otherwise clean GaP(001)-2×4 with mixed dimers, reaction AsH3(g) + CH3* → AsH2* + CH4(g) (exchange with a surface group; the molecule's H atom bonds to the surface group's C atom, and the rest of the molecule stays on the surface) at a surface Ga atom, a neighbouring P bears H, 2.36 nm² cell
functional: HSE06-D3(BJ)//r²SCAN+rVV10
remark: not checked against measurements; the barrier may be largely the molecule's release from another site
surface reaction barrier from the adsorbed reactant, E<sub>act</sub>: 1.72 eV
transition state energy with respect to the isolated reactants: 1.00 eV
reverse barrier from the adsorbed products: 1.92 eV

α-cristobalite SiO<sub>2</sub>(101) at 4.9 OCH<sub>3</sub>/nm², etch step (*O)3Si(OCH3) + HF(g) + H2O(g) → (*O)3SiF + CH3OH(g) + H2O(g) (HF replacing OCH3, with H2O as the proton's relay), A<sub>cell</sub> = 1.63 nm²
functional: rev-vdW-DF2//r²SCAN+rVV10
remark: r2SCAN+rVV10 missed its lab check on barriers
E(TS) − E(adsorbed reactants): 0.87 eV
barrier height relative to the separated reactants: -0.24 eV
reverse barrier from the adsorbed products: 0.01 eV
overall barrier height (greatest energy of any state above any preceding one, desorption steps included): 0.99 eV

InP (110) surface, no adsorbates, etch step *InF + F2(g) → *InF-F + F (on 1 P), where F is shared with In (F2 splitting its F-F bond; once the site has reacted with 1 F2), 1.47 nm² slab cell
functional: RPBE//r²SCAN+rVV10
remark: not checked against measurements; a barrierless path may exist; a higher saddle may lie on the way; a lower path may exist; the saddle covers only a later part of the step
ΔE‡ relative to the initial state: 0.19 eV
TS energy relative to separated reactants: -5.16 eV

amorphous As<sub>2</sub>Se<sub>3</sub> network, reaction Se-Se + HCl → Se-Cl + H-Se of one molecule with one Se-Se bond, at the bond giving the lowest saddle point located
functional: r²SCAN+rVV10
remark: barely checked against measurements; a learned potential made the glass; probably about 0.2 eV too low, to judge by coupled cluster on molecules
transition-state energy above the molecule's lowest state beside the bond: 0.56 eV

organosilicate glass (SiCOH) with 25% of its bridges as Si-CH<sub>2</sub>-Si (Si<sub>32</sub>C<sub>16</sub>O<sub>48</sub>H<sub>32</sub> model), reaction Si-O + H2S → Si-SH + H-O of one molecule with one Si-O bond, at the bond giving the lowest saddle point located
functional: rev-vdW-DF2 on r²SCAN+rVV10 geometries
remark: barely checked against measurements; the glass is a bond-switching model; probably about 0.2 eV too low, to judge by coupled cluster on molecules
transition-state energy above the molecule's lowest state beside the bond: 1.39 eV

otherwise bare Ge(111) (2×2) adatom surface, reaction CH3* + H* → CH4(g) (recombinative desorption) at an adatom and the nearest rest atom (Ge-CH3 and Sn-H), in-plane supercell area 1.66 nm²
functional: rev-vdW-DF2//r²SCAN+rVV10
remark: r2SCAN+rVV10 missed its lab check on barriers
E<sub>act</sub>: 1.83 eV
reverse barrier from the adsorbed products: 2.40 eV

hydrogen-covered AlN(000-1), reaction AlCH3(g) + H* → AlH(CH3)* (insertion in a surface bond) at a surface N atom, H on three of every four top atoms, 1.00 nm² cell
functional: HSE06-D3(BJ)//r²SCAN+rVV10
remark: not checked against measurements
E(TS) − E(adsorbed reactants): 0.94 eV
E<sub>TS</sub> relative to the separated reactants: -0.82 eV
energy barrier in the reverse direction: 2.19 eV

bare tetragonal W2N(001), of the β-Mo2N type, etch step HCl(g) → Cl (on 1 W) + H (on 1 W) (HCl splitting its H-Cl bond, starting over W and N), 1.46 nm² slab cell
functional: r²SCAN+rVV10
remark: not checked against measurements; no saddle was found; the surface is metastable, as it has a lower form
ΔE‡ relative to the initial state: 0.00 eV

β-Si<sub>3</sub>N<sub>4</sub>(0001) surface with 6.0 NH<sub>2</sub>/nm² and 6.0 NH/nm², reaction N-SiH2(NMe2)* + NH3 → N-SiH2(NH2)* + HNMe2 (co-reactant's ligand exchange; following N-H* + SiH2(NMe2)2 → N-SiH2(NMe2)* + HNMe2; the grafted Si is bonded to one NH of the surface), A<sub>cell</sub> = 1.50 nm²
functional: RPBE//r²SCAN+rVV10
remark: r2SCAN+rVV10 missed its lab check on barriers
E(TS) − E(adsorbed reactants): 1.61 eV
E<sub>TS</sub> relative to the separated reactants: 1.55 eV
reverse barrier from the adsorbed products: 1.54 eV

clean platinum (111) surface, reaction F* + H* → HF (ligand's removal by adsorbed hydrogen; following HF → F* + H*), in-plane supercell area 1.07 nm²
functional: rev-vdW-DF2//r²SCAN+rVV10
remark: not checked against measurements; its electronic state is in doubt
E<sub>act</sub>: 0.25 eV
reverse barrier from the adsorbed products: 0.78 eV

anatase TiO<sub>2</sub>(101) after fluorination to 10.3 F nm⁻², ligand transfer F* + AlCl(CH3)2 → CH3* + AlFCl(CH3), which hands CH3 to a top Ti atom (originally bonded to 4 O and 2 F), 1.16 nm² slab cell
functional: RPBE//r²SCAN+rVV10
remark: r2SCAN+rVV10 missed its lab check on barriers; a higher saddle may lie on the way; its electronic state is in doubt; the path was followed in a higher electronic state
forward activation barrier starting from the adsorbed reactant: 1.04 eV

fully H-terminated diamond(111) (1 ML, one H per top-layer C), etch step (*C)2CH2 → the surface without it + CH2(g) (CH2 leaving; once the site has reacted with 1 H2), A<sub>cell</sub> = 0.88 nm²
functional: HSE06-D3(BJ)//r²SCAN+rVV10
remark: r2SCAN+rVV10 missed its lab check on barriers; a spin crossing wasn't calculated; the path was followed in a higher electronic state
forward barrier height ΔE‡: 4.46 eV
reverse barrier from the adsorbed products: 0.42 eV
overall barrier height (greatest energy of any state above any preceding one, desorption steps included): 4.46 eV